First-principles data

SiO2, (010) slab, about 9 Å thick, with sulfur in place of the outermost oxygen by PBE → valence band maximum below the vacuum level 6.06 eV
rhombohedral MgZn2O3 (R3), Al substitutional on Zn (AlZn) (site 2 of 2), site fraction 1/8 by r2SCAN → energy of substitution -2.30 eV
cubic Ba2Si (Fm-3m), (111) face, 18.5 Å thick film by PET-OMat-S (machine-learned potential) → specific surface energy 0.27 J/m²
CuAu-ordered InGaP2 (P-4m2), Si substitutional on Ga (SiGa), Si doping level: 12.5% by PBEsol → a-axis lattice constant 3.998 angstrom, unit cell dimension c 5.665 angstrom, avg. dopant–NN distance (4 neighbors) 2.299 angstrom, ΔV/V (per-atom volumes) 0.180 %
W3MoS8 (Pmm2), neutral Mo-on-S antisite (site 2 of 4), 24-atom cell by rev-vdW-DF2 → total magnetic moment per cell 2.003 μ_B, maximum local spin moment 1.612 μ_B
zinc-blende InN, neutral interstitial Cu (Cu(i)), 32-atom supercell, N-rich conditions by PBE+D3(BJ) (remark: doubtful: it includes the strain energy of another functional's geometry) → energy of formation 2.56 eV
InGaAs2, (100) film, about 12 Å thick ({11-20} on the underlying hexagonal axes), with Sb for the outermost As by PBEsol → EA 3.97 eV
trigonal CdMnTe2 (P-3m1), (11-20) face, 4.1 Å thick film by PBEsol → maximum local spin moment 4.142 μ_B